| formula | symmetry | theory | result |
|---|---|---|---|
| C9H3FMn2O6 | C2/c | r2SCAN+rVV10 | magnetic transition temperature (MFA) 30 K; θ_CW -61 K; bandwidth of spin-wave excitations 3.7 meV; maximum magnon velocity 1.4 km/s |
| triclinic LiIn(IO3)4 | P-1 | r2SCAN+rVV10 | stiffness matrix element C44 20.1 GPa; stiffness matrix element C55 29.1 GPa; stiffness matrix element C66 32.1 GPa; stiffness matrix element C14 6.9 GPa; stiffness matrix element C15 -0.1 GPa; stiffness matrix element C16 -2.1 GPa |
| orthorhombic Ca5Au2Ge2 | Cmce | r²SCAN | nearest-neighbour spacing d(Ge–Ge) 2.59 Å; shortest Ca–Au distance 3.05 Å; shortest Ca–Ge distance 3.10 Å |
| monoclinic Zr8Bi2S | C2/m | r²SCAN | computed E_g 0.00 eV |